{"compound": "P-4m2 phase of GaAlAs2 with carbon substituted for 3.12% of its gallium atoms (3.4×10²⁰ dopants per cm³)", "system": "ordered alloy supercell, periodic charge-neutral doping, pristine r2SCAN lattice constants, SOC not included", "method": "LAK on r2SCAN geometries", "remark": "not checked against measurements", "magnetic moment per impurity atom [μ_B]": 0.57, "local magnetic moment of C [μ_B]": 0.07, "spin magnetic moment on the atoms coordinating C [μ_B]": 0.11}
{"compound": "WSe2 (2H polytype, P63/mmc) containing 5.0×10²⁰ Re atoms per cm³ on 3.12% of its W lattice sites", "system": "3D bulk layered phase, charge-neutral ordered dopants, undoped r2SCAN+rVV10 cell, mm2 dopant site, no spin-orbit", "method": "TASK on r2SCAN+rVV10 geometries", "remark": "not checked against measurements; another form is close in energy, and other methods may prefer it", "magnetic moment per impurity atom [μ_B]": 1, "local magnetic moment of Re [μ_B]": 0.53, "spin magnetic moment on the atoms coordinating Re [μ_B]": 0.04}
{"compound": "Ge-site-doped SiGe (F-43m) with 7.3×10²⁰ Mg atoms per cm³ (3.12% of that sublattice)", "system": "ordered alloy supercell, periodic charge-neutral doping, pristine r2SCAN lattice constants, SOC not included", "method": "TASK on r2SCAN geometries", "remark": "not checked against measurements; its carriers are neither clearly free nor bound", "magnetic moment per impurity atom [μ_B]": 1.18, "local magnetic moment of Mg [μ_B]": 0.04, "spin magnetic moment on the atoms coordinating Mg [μ_B]": 0.25}
{"compound": "heavily Se-doped AlN (P6₃mc) at a doping level of 6.7×10²⁰ cm⁻³ (1.39% of N replaced)", "system": "neutral dopant superlattice, lattice fixed at the undoped r2SCAN value, C_s site, without SOC", "method": "LAK on r2SCAN geometries", "remark": "not checked against measurements", "magnetic moment per impurity atom [μ_B]": 1, "local magnetic moment of Se [μ_B]": 0.00, "spin magnetic moment on the atoms coordinating Se [μ_B]": 0.13}
{"compound": "GaP (F-43m) with C on 3.12% of the Ga sites (7.7×10²⁰ cm⁻³)", "system": "periodic array of neutral dopants, at the undoped r2SCAN lattice, no spin-orbit coupling", "method": "TASK on r2SCAN geometries", "remark": "not checked against measurements", "magnetic moment per impurity atom [μ_B]": 0.49, "local magnetic moment of C [μ_B]": 0.08, "spin magnetic moment on the atoms coordinating C [μ_B]": 0.11}
{"compound": "In2O3 (cubic, Ia-3) with a substitutional Mo content of 4.8×10²⁰/cm³ (1.56% of In lattice sites)", "system": "neutral dopant in a periodic supercell, site coordinated by 6 O, undoped r2SCAN lattice parameters, site symmetry -3, without SOC", "method": "DFT (r2SCAN)", "remark": "not checked against measurements; another form is close in energy, and other methods may prefer it; dopant states pin the Fermi level, so the carrier count is an estimate", "magnetic moment per impurity atom [μ_B]": 2.59, "local magnetic moment of Mo [μ_B]": 2.17, "spin magnetic moment on the atoms coordinating Mo [μ_B]": 0.03}
{"compound": "C-doped AlN (P63mc, 2.78% of Al sites substituted, 1.3×10²¹ cm⁻³)", "system": "neutral dopant superlattice, lattice fixed at the undoped r2SCAN value, C_s site, without SOC", "method": "DFT (r2SCAN)", "remark": "not checked against measurements", "magnetic moment per impurity atom [μ_B]": 1, "local magnetic moment of C [μ_B]": 0.46, "spin magnetic moment on the atoms coordinating C [μ_B]": 0.02}
{"compound": "γ-InSe:Sn (R3m) with 3.12% of In replaced by Sn (5.3 × 10^20 cm^-3)", "system": "bulk layered crystal, periodic array of neutral dopants, site beside 3 Se and 1 In (in its layer's upper half, along z), at the undoped r2SCAN+rVV10 lattice, site symmetry m, no spin-orbit coupling", "method": "r2SCAN on r2SCAN+rVV10 geometries", "remark": "not checked against measurements; another form is close in energy, and other methods may prefer it; its carriers are neither clearly free nor bound", "magnetic moment per impurity atom [μ_B]": 1, "local magnetic moment of Sn [μ_B]": 0.11, "spin magnetic moment on the atoms coordinating Sn [μ_B]": 0.34}